We ran r²SCAN+rVV10 on the reaction O-H* + WF6 → O-WF5* + HF at a full inhibitor layer of acetic acid (bound by AcOH + OH* → C2H3O2* + H2O; 3.4 per nm²) on OH-terminated amorphous SiO2 (4.1 OH nm⁻²) (surface cell area 1.45 nm²) (remark: one patch of a glass that a learned potential made; the slab has a lower form) and found that its transition-state H–F distance (reacting atoms) is 1.07 Å, its transition-state W–O distance (reacting atoms) is 2.07 Å, its transition-state O–H distance (reacting atoms) is 1.29 Å and its transition-state W–F distance (reacting atoms) is 2.19 Å.